Task: estimate the PBEsol result for Na<sub>2</sub>LiRh<sub>3</sub>S<sub>6</sub> [R-3].
Answer: directionally averaged hole effective mass (harmonic mean) 1.292 m_e, Voigt–Reuss–Hill shear modulus 36.93 GPa, Young's modulus (Voigt–Reuss–Hill average) 94.91 GPa, highest Gamma-point phonon wavenumber of the calculated cell 352.1 1/cm, enthalpy of mixing ΔH<sub>mix</sub> from the P-3m1 end members LiRhS<sub>2</sub> and NaRhS<sub>2</sub> 13.96 meV/atom and Poisson's ratio (Voigt–Reuss–Hill average) 0.285